With binary-encounter-Bethe (BEB) theory on G0W0 levels//ωB97X-D3(BJ), we obtain for gaseous SiF4(thf) (name: tetrafluoro(tetrahydrofuran)silicon) (remark: not checked against measurements) an electron-impact ionization rate constant (Maxwellian EEDF, Te = 2 eV) of 1.2e-16 m³/s, an electron-impact ionization rate constant (Maxwellian EEDF, Te = 3 eV) of 1.5e-15 m³/s, an electron-impact ionization rate constant (Maxwellian EEDF, Te = 5 eV) of 1.4e-14 m³/s and an electron-impact ionization rate constant (Maxwellian EEDF, Te = 10 eV) of 9.3e-14 m³/s.
With r²SCAN+rVV10//rev-vdW-DF2, we obtain for the reaction Mo((CH3)3CN)(N(CH3)2)2* → Mo(N(CH3)2)2* + (CH3)3CN* on Si-terminated Mo5Si3(110) (remark: the same calculation in rev-vdW-DF2 missed its lab check; no saddle was found on the path) an energy barrier of the proposed pathway from the adsorbed reactant of 0.46 eV.
Calculations on the solute Ag on the (111) surface of Rh [Fm-3m] (unreconstructed, with the B step (close-packed, with a triangular microfacet), on the vicinal (332) surface with terraces 12.3 Å wide, one Ag per 8.0 Å of step, with Ag in place of a step-edge Rh atom) with GGA-PBEsol yield a Δz above the unrelaxed step-edge atoms of 0.14 Å, a Δx from the unrelaxed step edge (+x towards the lower terrace) of 0.06 Å and a minimum Ag-Rh distance of 2.74 Å.
Calculations on the reaction Ru(Me-amd)2(CO)2* → Ru(Me-amd)(CO)2* + Me-amd* on Ru(10-15) precovered with 5.9 CH3 per nm² (1.69 nm² cell, Me-amd: N,N'-dimethylacetamidinate) with harmonic transition-state theory on optB88-vdW//rev-vdW-DF2 (remark: the same calculation in rev-vdW-DF2 missed its lab check on clean surfaces' barriers; the layer rearranges into a higher form than its reference, and a lower one may exist; the search may have missed a lower arrangement of the layer; may be too fast, as any rise to the separated fragments isn't counted) yield a log10(k1/s⁻¹), forward step, T = 200 °C of 12.1, a log10(k1/s⁻¹), forward step, T = 300 °C of 12.4, a log10(k1/s⁻¹), forward step, T = 400 °C of 12.6 and a log10(reaction probability per collision from the gas) at 300 °C, site blocking by the layer ignored of 0.0.
With rev-vdW-DF2, we obtain for the saddle-point configuration for an inward P hop at the (Al,Ir)-terminated IrAl(110) surface (2.0 P/nm², most stable surface site ↔ most stable subsurface site at 2.15–4.3 Å depth) (remark: a whole plane shifted sideways, so it may depend on the slab's size; the saddle leads to a state with a displaced host atom) a h_P above the clean-surface top atomic plane of -2.49 Å, a nearest-neighbor P–Ir distance of 2.21 Å, a nearest-neighbor P–Al distance of 2.31 Å and a QTAIM charge of P of -0.24 e.
Calculations on an O atom (bonded to 2 In and 2 Ga at 1.92 to 2.34 Å) in amorphous In-Ga oxide (In:Ga = 1:2) (defect-free, quenched sample 5) with r²SCAN with semicore states (remark: such values missed their lab check; a learned potential made the glass) yield a nuclear quadrupole coupling constant C_Q of ¹⁷O of 4.60 MHz.
Calculations on the reaction Co(iPr-dad)2* → Co(CH3CH(CH3)NCHCNCH(CH3)CH3)(iPr-dad)* + H* on Si-terminated CoSi2(111) precovered with 2.0 N(CH3)2 per nm² (1.49 nm² cell, iPr-dad: 1,4-diisopropyl-1,4-diazabutadiene) with harmonic transition-state theory on r²SCAN+rVV10//rev-vdW-DF2 (remark: the same calculation in rev-vdW-DF2 missed its lab check on clean surfaces' barriers; the barrier may be too high, as the path starts above the reactants' lowest state; may be too fast, as any rise to the separated fragments isn't counted) yield a log10(k1/s⁻¹), forward step, T = 200 °C of 2.4, a log10(k1/s⁻¹), forward step, T = 300 °C of 4.1 and a log10(k1/s⁻¹), forward step, T = 400 °C of 5.3.
Calculations on a surface Zr atom (bonded to 6 O, and to F of the adsorbate; 1.1 Å below the adsorbate-free surface's top heavy atom; one of 2 alike) beside intact adsorbed hexafluorobutadiene on bare monoclinic ZrO2(-111) (coverage 0.75 per nm²) with HSE06 ΔSCF on r²SCAN+rVV10 geometries (remark: its lab check passed, but had no case like this; its calibration, in a metal, may not carry over; at best metastable, as a reacted form is lower; less sure for a transition metal in a compound) yield a Zr 3d5/2 binding energy (referenced to the vacuum level of the adsorbate-free surface, calibrated to one measured line) of 186.93 eV.
Calculations on Ag_{Ga} in zinc-blende gallium(III) phosphide [F-43m, #216] (lowest-energy configuration for each charge state) with HSE06 hybrid DFT (remark: not checked against measurements) yield a Fermi level above EV at which the stable charge state changes between -1 and -2, for a hydrostatic volume change of -1.5% of 0.827 eV, a Fermi level above EV at which the stable charge state changes between -1 and -2, for a hydrostatic volume change of +1.5% of 0.811 eV, a defect level (-1/-2) above Ev with -2% biaxial strain in the (001) plane, in the energetically preferred orientation of 0.823 eV, a defect level (-1/-2) above Ev with +2% biaxial strain in the (001) plane, in the energetically preferred orientation of 0.787 eV, a thermodynamic transition level (-1/-2) relative to the valence band maximum, uniaxial stress along [110] giving -1% strain, energetically preferred orientation of 0.815 eV and a thermodynamic transition level (-1/-2) relative to the valence band maximum, uniaxial stress along [110] giving +1% strain, energetically preferred orientation of 0.809 eV.
Calculations on diffusion of the Ti self-interstitial along the coincidence interface of C54 TiSi2(001) with Si-terminated 3C-SiC(111) (coincidence cell of 3:7 surface cells, in-plane misorientation 10.7°, SiC slab strained by 1.6% and 1%, a axis shortest and c axis longest) with r2SCAN meta-GGA (remark: this method missed its lab check; an idealized interface; a path might leave an antisite behind) yield a minimum migration barrier over directions, relative to the bulk value of 1.36 eV and a migration barrier in the easiest direction minus the bulk's, plus the segregation energy of -0.60 eV.
Calculations on the reaction Mo((CH3)3CN)2(N(CH3)2)2* → Mo((CH3)3CN)2(CH3NCH2)(N(CH3)2)* + H* on Mo/Si-terminated tetragonal MoSi2(110) with RPBE//rev-vdW-DF2 (remark: this method puts whole depositions too far uphill) yield a reaction energy relative to isolated adsorbed species, without coadsorbate interactions of 0.18 eV.
With r²SCAN+rVV10, we obtain for the band of the O-H stretch of hydrogen-bonded OH bonded to Ga and In (one mode per cell) at the reacting site before the step O-H* + O-AlCl2* → (O)2AlCl* + HCl (earlier: AlCl3 monomer binds at O-H and loses Cl as HCl) on a-InGaZnO4 surface at a coverage of 6.9 OH/nm² (in-plane cell area of 1.2 nm²) (remark: such values missed their lab check in r2SCAN+rVV10; one small patch, and a learned potential made the glass; other bonds also changed, which the equation doesn't show) a harmonic frequency of 3340 cm⁻¹ and a harmonic wavenumber with deuterium substituted for hydrogen of 2436 cm⁻¹.
Calculations on a v_{O}-Al_{Si} pair in alpha-quartz silicon dioxide (M_tot = 0 μ_B at q = +1, M_tot = 1 μ_B at q = 0, metastable state at q = 0) with HSE06 hybrid DFT (remark: one charge is never the lowest (negative U); one vibration describes it poorly; from an extrapolated curve; such barriers missed their lab check, and real ones can be far lower) yield a classical electron capture barrier at charge +1 from the configuration coordinate diagram of 0.01 eV, a Marcus barrier for electron capture in charge state +1 of 0.01 eV and a non-radiative hole-capture barrier by Marcus theory, starting from charge state 0 of 2.16 eV.
Calculations on a C atom (bonded to 3 H and C) of intact adsorbed acetic acid on hydroxylated α-Al2O3(0001), with 5.1 terminal OH and 5.1 bridging OH per nm² (coverage 0.73 per nm²) with r²SCAN+rVV10 (remark: a bond of the surface opens) yield a shortest C–H bond length of 1.08 Å, a longest C-H bond distance of 1.09 Å, a d(C–C) of 1.48 Å and a perpendicular height above the outermost heavy atom of the adsorbate-free substrate of 1.2 Å.
Calculations on Na_{Al} in tetragonal Ru2Al3 [I4/mmm, #139] (lowest of the nonequivalent sites, elemental-reference or zero-vacancy-energy bounds for the rich limits, equilibrium with other compounds disregarded) with PBEsol on r²SCAN geometries (remark: not checked against measurements) yield a Na impurity formation energy in the Ru-rich limit, referenced to bulk Na of 2.52 eV and a Na impurity formation energy in the Al-rich limit, referenced to bulk Na of 3.64 eV.
With r2SCAN meta-GGA, we obtain for SrTiO3 in the cubic Pm-3m structure with 12.5% of the Ti atoms replaced by Nb (2.1×10²¹ cm⁻³) (neutral dopants arranged periodically, fixed undoped r2SCAN cell, without spin-orbit interaction) (remark: the same calculation in HSE06 missed its lab check; forms that distort the whole host were lower) a calculated band gap change of the undoped host at the same electron concentration in a jellium background of 0.177 eV, an optical effective mass for the same electron doping modelled by a uniform neutralising background instead of dopants of 0.790 mₑ and an unscreened ħω_p (undoped host, same electron count, jellium background) of 1.91 eV.
With PW6B95-D3(BJ)//ωB97X-D3(BJ), we obtain for the product complex of the gas-phase protolysis Hf(N(CH3)2)4 + CH3CH(CH3)OH → Hf(CH3CH(CH3)O)(N(CH3)2)3 + HN(CH3)2 (singlet state) (remark: not checked against measurements) an enthalpy relative to the separated reactants at 298 K of -139.9 kJ mol⁻¹.
With LAK on r²SCAN geometries, we obtain for an In atom (bonded to 5 O; 3.01 Å from the defect) at interstitial H (charge -1; as a hydroxyl; nearest metals Zn at 2.5 Å, Zn at 2.7 Å, In at 2.7 Å, In at 3.0 Å and In at 3.0 Å) in amorphous indium zinc oxide with an atomic In:Zn ratio of 2:1 (remark: such values missed their lab check, which had only other elements; a learned potential made the glass; the structure isn't a minimum in HSE06; it may ionize in a larger cell; metals trap two of the electrons, and in HSE06 such forms are almost never as stable as charge +1; includes a lasting rearrangement of the glass; the sign means little, as η is near 1) a ¹¹⁵In NMR quadrupolar coupling parameter C_Q of 164 MHz.
With r²SCAN+rVV10//rev-vdW-DF2, we obtain for the reaction H2O* + Cl* → HCl* + OH* on Si/Ti-terminated Ti5Si3(0001) (remark: the same calculation in rev-vdW-DF2 missed its lab check; run without spin, with rev-vdW-DF2's change with spin added; the program warned about an electronic state) an ETS − EIS, with the reactants adsorbed separately as the initial state of 1.38 eV.
With rev-vdW-DF2, we obtain for the elementary step CHCHNH* + * → CHCHN* + H* on NiAl(100) with Al termination (remark: not checked against measurements) a reaction energy relative to isolated adsorbed species, without coadsorbate interactions of -0.20 eV.
Calculations on the reaction Al(CH3COO)* + 2 F* → AlF2(CH3COO)(g) at the added Al atom (originally bonded to 5 F) on α-AlF3(01-12) plus one AlF3 unit (surface area of 1.92 nm² per cell) with HSE06-D3(BJ)//r²SCAN+rVV10 (remark: not checked against measurements; a state may be metastable) yield an energy cost of releasing the etch product from the surface into the gas phase of 3.20 eV.
Calculations on a Sn_{C}-O_{C} pair in diamond (carbon) (lowest-energy configuration for each charge state) with r2SCAN meta-GGA yield a relaxation volume for q = +1, EF at the VBM of 18.6 Å3, a ΔV_rel (q = +1, EF = EC) of 19.5 Å3, a lower bound over defect orientations of the formation energy change per unit tensile biaxial strain in the (001) plane, charge +1, Fermi level at VBM of -1021 meV/%, a biaxial strain coefficient of the defect formation energy ((001) plane, tensile positive), highest value over all orientations, charge state +1, Fermi energy at the valence-band edge of -767 meV/%, a strain derivative of the defect formation energy for uniaxial stress along [110] (tensile strain positive), charge state +1, EF at the VBM, minimum over defect orientations of -600 meV/% and an upper limit over orientations of the formation energy vs. tensile strain slope, uniaxial stress along [110], charge +1, Fermi energy at the valence band edge of -319 meV/%.
Calculations on an ordered monolayer of the aminosilane C14H16F17NSi (O-H* + R-SiMe2(NMe2) → O-SiMe2R* + HNMe2, R = 1H,1H,2H,2H-perfluorodecyl) on Si(111), with one OH on each top Si atom (3.13 molecules per square nanometre, with 2 in the computational cell) with r²SCAN+rVV10 on rev-vdW-DF2 geometries (remark: this kind of calculation missed its lab check; such changes were mostly too negative) yield a work function shift relative to the uncoated surface, from the vacuum potential step in the absence of band bending of 0.78 eV.
Calculations on a wurtzite Al0.86B0.14N(0001) film sandwiched between two Rh(111) electrodes under short-circuit boundary conditions (film: 8 cation layers, single domain, alloy ordering: zigzag minority-cation chains, electrodes: FCC Rh strained to film, interfaces: abrupt) with LDA on r²SCAN+rVV10 geometries (remark: not checked against measurements) yield an Ez in the film (+z along the out-of-plane polarization) of -4.8 MV/cm.